HSE03 predicts that a ZrPo(10-10) slab (P6_3/mmc, hexagonal) (16.3 Å thin film) has an electron work function of 3.6 eV.